Crystal	System	Theory	Remark	E_B(C 1s) (adsorbate-free surface E_vac = 0, calibrated to one experimental line) [eV]
hydroxylated monoclinic HfO₂ (1̄11) facet with 2.3 terminal OH and 2.3 μ-OH groups per nm²	C atom (bonded to N and 3 C) of intact adsorbed tBuNH2, at a coverage of 0.76/nm²	PBEsol ΔSCF on r2SCAN+rVV10 geometries	its lab check passed, but had no case like this	291.33
β-Si₃N₄ (0001) surface without adsorbates	C atom (in C8H12Pt; bonded to 3 H and Pt; C-Pt 2.00 Å) of reacted Pt(MeCp)Me3 (split into C9H15Pt (on N and Si) and H (on N)), at a coverage of 0.67/nm²	PBEsol ΔSCF on r2SCAN+rVV10 geometries	its lab check passed, but had no case like this; the surface is metastable, as it has a lower form; other products may be lower	290.43